DFT results

MACE-MPA-0 (machine-learned potential) predicts that chalcopyrite-type zinc germanium diphosphide (+3.6% biaxial (001) strain at constant perpendicular cell length) has an E(ε) − E(0) of 25.09 meV per atom and a half-trace of the in-plane stress tensor (compression negative) of 5.019 GPa.
DFT-LDA gives PRhSe (space group #198) an average volume per atom of 15.8 Å3/atom.
r2SCAN meta-GGA predicts that HfTi2SnC4 (hafnium titanium tin carbide) (space group #156) (remark: without LO-TO splitting) has a highest Γ-point phonon frequency of 706 cm-1.
HSE06 hybrid DFT predicts that AlAsGa4Sb4 (space group #119) has a compression modulus of 57 GPa.
HSE06 hybrid DFT gives CaIn2Te4 (calcium indium telluride) (space group #87) a formation energy per atom of -0.76 eV/atom.
HISS predicts that CoPt8 (space group I4/mmm) has a density of states within about 0.2 eV of the Fermi energy of 0.446 states/eV per atom, a spin polarization P close to the Fermi level of -20.34 % and a largest local spin magnetic moment μ_spin of 2.558 Bohr magnetons.
HSEsol+SOC predicts that ordered Mg0.5Zn0.5Te (space group #122) (-0.5% (110) biaxial strain) has an average volume per atom of 30.3 Å3/atom.
r2SCAN meta-GGA predicts that CaHgBr2 (calcium mercury bromide) (space group #166) (in the CaHgI2 lattice) (remark: without LO-TO splitting) has a highest Γ-point phonon frequency of 200 cm-1.
HSE06 hybrid DFT gives Mg3RuNi2In3 (space group P-62m) a calculated energy gap of 0.00 eV.
r2SCAN meta-GGA predicts that intermetallic WNiCu2 (space group #99) has a mass density of 12.46 g/cm^3, a mean NN distance of 2.519 Å, a lattice parameter a of 2.625 Å, a length of lattice vector c of 7.151 Å and a W-site bond length averaged over the 12 nearest neighbours of 2.651 Å.
r2SCAN meta-GGA gives In2GaTe3 (indium gallium telluride) (space group #164) an average volume per atom of 28.7 Å3/atom.
LDA+SOC gives Ta2SiGe (space group P2/m) (remark: doubtful: it includes the strain energy of another functional's geometry) a formation energy per atom of -0.19 eV/atom.
DFT (PBEsol) gives L12 MnNi3 (space group #221) (-0.8% (001) biaxial strain) a density of states within about 0.2 eV of the Fermi energy of 1.145 states/eV per atom, a Fermi-surface average of vF of 2.371 10⁵ m/s, a spin polarization P close to the Fermi level of 14.89 %, a largest local spin magnetic moment μ_spin of 3.024 Bohr magnetons, an E(ε) − E(0) of 1.257 meV per atom and a half-trace of the in-plane stress tensor (compression negative) of -2.365 GPa. Measurements on unstrained MnNi3 (Pm-3m) find an ordered moment of 3.18 μB (powder, for Mn, ordered, W = 0.905, neutron diffraction).
DFT (PBEsol) gives intermetallic Al3ZnIn2 (space group #123) a directionally averaged bare plasma frequency of 11.27 eV, a ħω_p,ab of 11.43 eV, a c-axis unscreened plasma energy of 10.92 eV, a direction-averaged resistivity scaling figure of merit (ρ0λ) of 5.906 10⁻¹⁶ Ω m², an in-plane ρλ product of 5.738 10⁻¹⁶ Ω m² and a c-axis resistivity scaling figure of merit (ρ0λ) of 6.274 10⁻¹⁶ Ω m².
DFT (PBEsol) predicts that Y2InTaO7 (yttrium indium tantalum oxide) (space group #40) (remark: without LO-TO splitting) has a highest Γ-point phonon frequency of 886 cm-1.
r2SCAN meta-GGA gives GeLaPRu2 (space group #107) an average volume per atom of 17.9 Å3/atom.